Computed values

Compound, Space group, Functional, Resistivity times mean free path along worst axis [×10⁻¹⁶ Ω m²]
HfAl4C4, P-3m1, r2SCAN, 576